{"formula": "Ga2AlInS6", "sg": "Cm", "xc": "GLLB-SC", "calculated minimum vertical band gap [eV]": 3.070}